First-principles data

gaseous CH3OCHF | ωB97M-V//ωB97X-D3(BJ) (remark: not checked against measurements) | adiabatic electron affinity (the anion is rearranged) 2.99 eV